Simulation summary

Nb₀.₇₁La₀.₂₉O₂.₂₁ glass | r²SCAN+rVV10 (remark: a learned potential made the glass) | harmonic heat capacity (500 K) 0.503 J/(g K) | harmonic heat capacity (600 K) 0.520 J/(g K)
Zr₀.₆₃Zn₀.₃₇O₁.₆₃ glass | r²SCAN+rVV10 (remark: a learned potential made the glass) | density 5.59 g/cm³
Bi₀.₆₁Al₀.₃₂Ge₀.₀₇O₁.₅₃₅ glass | r²SCAN+rVV10 (remark: a learned potential made the glass) | mean Born charge (Al) 2.78 e | mean Born charge (Bi) 3.89 e | mean Born charge (Ge) 3.39 e | mean Born charge (O) -2.28 e
amorphous P13Sb8S79 | r²SCAN+rVV10 (remark: a learned potential made the glass; this method failed its lab check; its conductivities tend to be low) | Allen-Feldman thermal conductivity (600 K) 0.168 W/(m K)